Simulation summary

compound & case & method & remark & mean bond length in cation layer 1 (counted from the surface, mean of both faces) [Å] & mean bond length in cation layer 2 (counted from the surface, mean of both faces) [Å] & mean bond length in cation layer 3 (counted from the surface, mean of both faces) [Å] \\
\hline
isolated Al2O3(-201) slab of 6 cation layers built from the θ phase (C2/m) & Miller indices referred to a 11.8 × 2.9 × 5.6 Å cell, 2×1 surface cell, 4 H2O adsorbed per 41 Å² cell on each surface & r2SCAN+rVV10 & not checked against measurements & 1.844 & 1.847 & 1.851 \\